Simulation summary

| formula | space group | case | functional | remark | result |
|---|---|---|---|---|---|
| SiSbTe3 | R-3 | - | r²SCAN | - | direction-averaged hole mass m<sub>h</sub> (harmonic mean) 0.691 m0 |
| Al2NP | R3m | - | LDA | - | enthalpy of formation -0.86 eV per atom |
| rhombohedral MoTaCN | R3m, no. 160 | - | PBEsol+SOC | - | electronic density of states near the Fermi level (within about 0.2 eV) 0.362 states/eV per atom; mean carrier speed at the Fermi energy 5.497 10⁵ m/s |
| orthorhombic MoVSi<sub>2</sub> | Pmm2, no. 25 | - | PET-MAD-S 1.6 (machine-learned potential) | doubtful: it relaxed to a cell whose proportions differ from the given one's by over 8% | enthalpy of formation -0.23 eV per atom |
| tetragonal AgAuCa<sub>2</sub> | P4/mmm, no. 123 | - | BLYP | - | second-order elastic constant C<sub>13</sub> 33.17 GPa; second-order elastic constant C<sub>33</sub> 69.76 GPa; second-order elastic constant C<sub>44</sub> 25.98 GPa; VRH Poisson's ratio 0.285; polycrystalline longitudinal sound velocity 3.491 km/s; polycrystalline shear wave velocity 1.914 km/s |
| rhombohedral Ca<sub>4</sub>SeTe<sub>3</sub> | R3m, no. 160 | - | r²SCAN | - | cell volume per atom 41.9 Å³ per atom |
| orthorhombic Al<sub>4</sub>P<sub>3</sub>As | Amm2, no. 38 | -4.5% isotropic strain within the (010) plane | HSE06 | - | computed E<sub>g</sub> 1.25 eV |
| W4SeTe7 | Cm | - | r²SCAN+rVV10 | - | lowest Γ-point phonon frequency excluding acoustic modes (imaginary reported as negative) 21.32 cm⁻¹ |